Computed values

DD-PBE0 on HSE06 geometries run on orthorhombic hafnium oxide (HfO2) [Pca21], C_O-V_O complex, charge -1, spin 1/2, on the O site with 3 Hf at a mean 2.10 Å and the O site with 4 Hf at a mean 2.18 Å, about C1 symmetry, nucleus: Hf with 6 O at 2.09 to 2.29 Å and 1 C at 2.13 Å, 6.33 Å from the atom with the most spin (remark: hardly checked against measurements for such a metal; this charge is never the stable one; the electron may be partly the host's own; the orbital term is left out, and may be large; the isotropic part lacks core polarization) finished: isotropic ¹⁷⁷Hf hyperfine coupling a = 45.4 MHz, axial ¹⁷⁷Hf hyperfine coupling b (A∥ = a + 2b) = 1.55 MHz